DFT results

We ran r2SCAN meta-GGA on orthorhombic Fe5Al6 (space group Immm) (spin-paired calculation) and found that its heat of formation is 0.0 eV/atom. We ran r²SCAN+rVV10 on cubic ordered Cd0.75Zn0.25Te (space group P-43m) and found that its heat of formation is -0.5 eV/atom. When orthorhombic ordered SnSe0.5S0.5 (space group Pmn2_1) is calculated with r²SCAN+rVV10, the heat of formation is -0.5 eV/atom. When hexagonal DyNiZn (space group P-62m) is calculated with r2SCAN meta-GGA, the heat of formation is -0.5 eV/atom. When MgTe (space group F-43m) is calculated with r2SCAN meta-GGA, the heat of formation is -1.1 eV/atom. As measured, MgTe (phase not stated) has a formation enthalpy of -50 kcal/mol (298 K). When monoclinic Ga2S3 (space group Cc) is calculated with r2SCAN meta-GGA, the heat of formation is -0.8 eV/atom. Experimentally, Ga2S3 (Cc) has a formation enthalpy of -122.8 kcal/mol, or -1.065 eV/atom (298 K). We ran r2SCAN meta-GGA on cubic CsMn(CN)3 (space group Fm-3m) and found that its heat of formation is -0.2 eV/atom. We ran HSE06 hybrid DFT on orthorhombic Sc2W3O12 and found that its heat of formation is -2.7 eV/atom. Experiment gives it a formation enthalpy of -4657 kJ/mol.